formula; system; method; remark; result
bare Co(0001) slab; "surface Co atom (bonded to 9 Co, and to C of the adsorbate; level with the adsorbate-free surface's top heavy atom; one of 5 alike) beside reacted Pt(MeCp)Me3 (split into C7H10Pt (on Co) and 2 × CH3 (on Co)), surface concentration Γ = 1.19 nm⁻²"; r2SCAN ΔSCF on r2SCAN+rVV10 geometries; "its lab check passed, but had no case like this; other products may be lower; about the mean of a spin-split line"; "Co 2p3/2 CLS relative to the substrate component -0.08 eV; Co 2p3/2 CLS in the initial-state approximation, relative to the substrate peak -0.12 eV; screening component of the substrate-referenced cobalt 2p3/2 binding-energy shift 0.04 eV"
a-HfO₂ functionalized with OH at 6.7 groups/nm²; "surface Hf atom (bonded to 6 O, and to P of the adsorbate; 3.3 Å below the adsorbate-free surface's top heavy atom) beside intact adsorbed PH3, surface concentration Γ = 0.84 nm⁻²"; r2SCAN+rVV10; one small patch, and a learned potential made the glass; "minimum Hf–O bond length 1.99 angstrom; Hf-O bond length (max) 2.26 angstrom; Hf–P(ads) bond length 2.98 angstrom"
In,Nb-codoped polar orthorhombic ZrO₂ (Pca2₁) with 6.25% In and 6.25% Nb on the cation sites; σ = 0, single SQS configuration, Zr₂₈In₂Nb₂O₆₄; HSE06 hybrid DFT; -; "mean static dielectric constant at fixed strain 25.6; εa at fixed strain (static, long axis) 21.2; strain-clamped static dielectric constant εbb 27.9; static dielectric constant along the polar c axis at fixed strain 27.7"
surface-hydroxylated m-ZrO₂(1̄11) (4.5 OH_br/nm²); "N atom (in C9H17N2Zr; bonded to 2 C and Zr, and to Zr of the surface; one of 2 alike) of the adsorbed product of the step O-H* + ZrCp(NMe2)3 → O-Zr(C5H5)(NMe2)2* + HNMe2, surface concentration Γ = 0.75 nm⁻²"; r2SCAN on r2SCAN+rVV10 geometries; the product may have lower forms; "N Bader charge (ground state) -1.30 e; atoms-in-molecules (AIM) charge on N with the core vacancy present and its charge counted -1.21 e; gain in QTAIM electron population of the adsorbate due to the core hole (exaggerates the charge transfer) 0.22; spread of the N 1s initial-state shifts across like atoms (highest minus lowest) 0.10 eV"